{"formula": "ordered Si₀.₅Ge₀.₅O₂", "sg": "P1, triclinic", "case": "P1 ordering, 50% unlike pairs", "xc": "RPBE+D3", "remark": "doubtful: it includes the strain energy of another functional's geometry", "energy relative to the P21 ordering [meV/atom]": -22.50}
{"formula": "GeSiN₂O", "sg": "Cm, monoclinic", "xc": "HSE06+D3(BJ)", "remark": "doubtful: it includes the strain energy of another functional's geometry", "energy relative to the P21 ordering [meV/atom]": 1.123}
{"formula": "Cd3ZnSe4", "sg": "Pc", "xc": "PBE+D3", "remark": "doubtful: it includes the strain energy of another functional's geometry", "energy relative to the P21 ordering [meV/atom]": 2.762}